Computed values

compound; system; theory; remark; Al 2p3/2 chemical shift referenced to the substrate's own Al 2p3/2 line [eV]
amorphous Al2O3 with 7.2 F per nm²; "surface Al atom (bonded to 3 O and F, and to F of the adsorbate; 3.2 Å below the adsorbate-free surface's top heavy atom) beside reacted F2 (split into 2 × F (on Al)), coverage 0.90 per nm²"; PBEsol ΔSCF on r²SCAN+rVV10 geometries; "its lab check passed, but had no case like this; one small patch, and a learned potential made the glass; the surface is metastable, as it has a lower form; other products may be lower"; 0.81